DFT results

KBiO2 (space group C2/c) | AFQMC on cohesion (against r2SCAN) | auxiliary-field quantum Monte Carlo correction to the cohesive energy: 0.04 eV atom⁻¹
Tl2HgSnSe4 (space group I-42m) | AFQMC on cohesion (against r2SCAN) | auxiliary-field quantum Monte Carlo correction to the cohesive energy: 0.13 eV atom⁻¹